First-principles data

According to r2SCAN meta-GGA, Ni2Ga2Ge (space group P-3m1) has a K_0 of 133 GPa.
At the r2SCAN meta-GGA level, Sr8NiFe6RhO24 (space group P4/mmm) shows a K_0 of 158 GPa.